Computed values

cubic diamond (carbon), S-S pair (S_C–S_C), charge +2, C3v symmetry
functional: HSE06 at r²SCAN's lattice
mean bond length d_S–C over 3 bonds of the defect S that forms the shortest single S–C contact: 1.657 Å
average distance to 3 neighbouring C atoms from the defect S whose closest C is further away: 1.676 Å